formula, method, remark, energy at the step's foot relative to the terrace [eV]
one Zn adatom at the triangular-microfaceted B step of the Cu(111) surface, r²SCAN+rVV10, -, -0.639
a single Fe adatom at a B step (with a triangular microfacet) of Ru(0001), GGA-PBEsol, -, -0.650
a single Ag adatom at a B step (with a triangular microfacet) of Al(111), RPBE, -, -0.542
a single Fe adatom at a B step (with a triangular microfacet) of Pd(111), r²SCAN+rVV10, "the adatom is metastable, as it's lower once it enters or rearranges the surface; the slab's magnetism may be an artefact", -0.973
one Hf adatom at the triangular-microfaceted B step of the Rh(111) surface, r²SCAN+rVV10, the slab's magnetism may be an artefact, -0.906